C interstitial near the 4H-SiC(112̄0)/nitrided SiO₂ interface, 5.3 Å into the amorphous SiO2 from interface 2, bonded to 1 O + 1 Si at charge +2, bonded to 1 O + 2 Si at charge -1 by HSE06 hybrid DFT (remark: one site in one model; one charge is only metastable; includes a wider rearrangement of the stack; this method missed its lab check; includes rebonding) => E_opt(-1 → 0) above EV of 4H-SiC 1.04 eV, energy gained by relaxing the defect in charge state 0 from the geometry of charge state -1 2.39 eV, configuration coordinate displacement ΔQ for the 0/-1 transition 9.0 amu^½ Å